Calculated properties

ScMnFeCo3 in R3m | DFT-r2SCAN | density: 6.982 g/cm³ | mean distance to the nearest neighbour: 2.540 Å | lattice constant a: 4.821 Å | lattice constant c: 11.79 Å | mean distance from Fe to its 6 nearest neighbours: 2.408 Å | mean distance from Co to its 6 nearest neighbours: 2.409 Å
Rb2AuAgS2 in C2/m | DFT-r2SCAN | density: 4.435 g/cm³ | mean distance to the nearest neighbour: 2.664 Å | lattice constant a: 14.98 Å | lattice constant b: 4.896 Å | lattice constant c: 5.511 Å | β of the conventional cell: 90.01 °